First-principles data

Calculations on ordered NiGe0.5Si0.5 (P21/m) with DFT (PBEsol) yield an electronic DOS in a window of about ±0.2 eV centered on the Fermi energy of 0.265 states/eV per atom.
With HSE06 hybrid DFT, we obtain for a sheet of Ge2SiH (with Br for the outermost H) a calculated Eg^dir of 1.442 eV.
With r2SCAN meta-GGA, we obtain for a N-on-O substitution (site 1 of 3) in Ta2O5 (Cmmm) (1 in 20) (remark: doubtful: it includes the strain energy of another functional's geometry) a substitution energy of 5.32 eV.
Calculations on KNaPbN2 (P-4m2) with DFT (PBE) yield an atomic volume of 21.7 Å³/atom.